Computed values

cluster of 2 rhodium atoms on hydroxylated monoclinic HfO2(-111) with 2.3 terminal OH per nm² and 2.3 bridging OH per nm², unreacted with the surface
functional: rev-vdW-DF2
remark: the same calculation in r2SCAN+rVV10 missed its lab check; rests on an intact structure that is metastable against reacting with the surface
energy of the heaped or upright form less the flat-lying form: 1.15 eV

W_n (n = 4) on bare rutile-phase TiO2(110), unreacted with the surface
functional: PBEsol
remark: the same calculation in r2SCAN+rVV10 missed its lab check; depends on the slab's thickness
energy of the heaped or upright form less the flat-lying form: 0.29 eV

adsorbed In4 cluster on the basal plane of monolayer 1T-PtSe2, unreacted with the surface
functional: rev-vdW-DF2
remark: the same calculation in r2SCAN+rVV10 missed its lab check
energy of the heaped or upright form less the flat-lying form: 0.58 eV

5-atom Co cluster on bare hexagonal La2O3(0001), unreacted with the surface
functional: r2SCAN+rVV10
remark: this method missed its lab check
energy of the heaped or upright form less the flat-lying form: -0.30 eV

4-atom Fe cluster on TiN(111) terminated by a complete NH layer at the positions of the next N layer, unreacted with the surface
functional: r2SCAN+rVV10
remark: this method missed its lab check; rests on an intact structure that is metastable against reacting with the surface; its magnetic state differs between methods; an idealized termination
energy of the heaped or upright form less the flat-lying form: -0.60 eV

a 6-atom Ta cluster on bare β-Si3N4(0001), unreacted with the surface
functional: r2SCAN+rVV10
remark: this method missed its lab check; an atom lies within the surface; rests on an intact structure that is metastable against reacting with the surface; the surface is metastable, as it has a lower form; the flat form isn't level
energy of the heaped or upright form less the flat-lying form: 0.75 eV

Fe_5 cluster on monolayer WS2, unreacted with the surface
functional: PBEsol
remark: the same calculation in r2SCAN+rVV10 missed its lab check; the flat form isn't level
energy of the heaped or upright form less the flat-lying form: -0.79 eV

Pt_4/TiC(100) (clean surface), unreacted with the surface
functional: RPBE
remark: the same calculation in r2SCAN+rVV10 missed its lab check
energy of the heaped or upright form less the flat-lying form: 0.08 eV